When Sr₄RhAg₃ (No. 166) is calculated with DFT-PBEsol, the mean atomic volume is 27 A^3/atom.
We ran MACE-MPA-0 (machine-learned potential) on K₂NbCl₂Br₄ (No. 12) (at a pressure of 1.5 GPa) and found that its mean atomic volume is 30 A^3/atom.
When Ag₃NbSeTe₃ (No. 160) is calculated with DFT-PBEsol, the mean atomic volume is 30 A^3/atom.
When scandium digermanide (ScGe₂) (No. 63) is calculated with DFT-HSE06, the mean atomic volume is 18 A^3/atom.
We ran SOGGA on CoAg₄Cu₅ (No. 156) and found that its mean atomic volume is 13 A^3/atom.
We ran DFT-HSE06 on Hg₂Mg₃SSe₄ (No. 160) (+2.4% axial strain in the [0001] direction) and found that its mean atomic volume is 27 A^3/atom.
We ran DFT-PBEsol on Re2GaC (P63/mmc) and found that its mean atomic volume is 12 A^3/atom.
We ran DFT-HSE06 on LiRhSe₂ (No. 164) and found that its mean atomic volume is 18 A^3/atom.
We ran DFT-r2SCAN on ordered Hf₀.₅Zr₀.₅Ag₄ (No. 12) (+1.2% axial strain in the [100] direction) and found that its mean atomic volume is 18 A^3/atom.
We ran DFT-PBEsol on Ti2CrPt9 (P4/mmm) (-3% biaxial strain in the (110) plane) and found that its mean atomic volume is 14 A^3/atom.
When Al₃SbAs₂ (No. 164) (P3̄m1 ordered phase, 33% dissimilar pairs) is calculated with SevenNet-0 (machine-learned potential), the mean atomic volume is 20 A^3/atom.
When Sr₂In₆Si (No. 164) is calculated with r²SCAN+rVV10+SOC, the mean atomic volume is 27 A^3/atom.
We ran AM05 on KSrP (No. 129) and found that its mean atomic volume is 35 A^3/atom.
When Ga₄B₃As₇ (No. 146) is calculated with DFT-r2SCAN, the mean atomic volume is 18 A^3/atom.
We ran DFT-PBEsol on Mg₂AuInS₄ (No. 121) (+3% isotropic strain within the (001) plane) and found that its mean atomic volume is 23 A^3/atom.
We ran DFT-r2SCAN on FeCo₃Pd₃ (No. 44) (at a pressure of 8 GPa) (remark: doubtful: the cell's symmetry or starting geometry may have kept it from a lower structure) and found that its mean atomic volume is 12 A^3/atom.